First-principles data

Calculations on Si4GeSn3 [Pmm2] with MACE-MPA-0 (machine-learned potential) yield an E_form of 0.12 eV per atom.

Calculations on Fr2Na2TeSe [Imma] with DFT (r2SCAN) yield an E_form of -1.23 eV per atom.

With DFT (LDA), we obtain for Hf3Te [Pm-3m] an E_form of -0.23 eV per atom.

With SCAN, we obtain for ScPdIn [Cmcm] (remark: doubtful: it includes the strain energy of another functional's geometry) an E_form of -0.82 eV per atom.

With rVV10, we obtain for C5Sb4 [R3c] an E_form of 1.33 eV per atom.

With DFT (PBEsol), we obtain for Pt2IrGe [Fmmm] an E_form of -0.23 eV per atom.

With hybrid DFT (HSE06), we obtain for Ti2Ir2NiCuAl2 [P-4m2] an E_form of -0.83 eV per atom.

With hybrid DFT (HSE06), we obtain for SrPt4Ag [F-43m] (remark: doubtful: it includes the strain energy of another functional's geometry) an E_form of -0.55 eV per atom.

Calculations on Sc2TaRu3Si3 [Amm2] with DFT (PBEsol) yield an E_form of -0.88 eV per atom.

With DFT (LDA), we obtain for Ga3AlP3As [Amm2] an E_form of -0.42 eV per atom.

With rev-vdW-DF2, we obtain for HfAu5 [P-62m] an E_form of -0.33 eV per atom.

Calculations on Ga3AlN2Sb2 [Pmm2] with DFT (PBEsol) yield an E_form of -0.05 eV per atom.